Compound, Functional, Shortest Be-O bond in the coordination sphere of the central atom [Å], Largest Be-O separation between central Be and a ligand O [Å], Partial charge on the central Be from IAO population analysis [e], Atoms-in-molecules (AIM) charge of the central Be atom [e], Central atom–central atom distance [Å]
gaseous [Be(OH)2]2, PBE0-D3(BJ), 1.451, 1.583, 1.64, 1.74, 2.239